Al on In's site near the interface of amorphous Al2O3 on bixbyite In2O3(001), 3.7 Å into the bixbyite In2O3 from interface 1 / HISS (remark: one site in one model; shallow levels aren't counted) / stable charge across the gap of bixbyite In2O3 0.00 e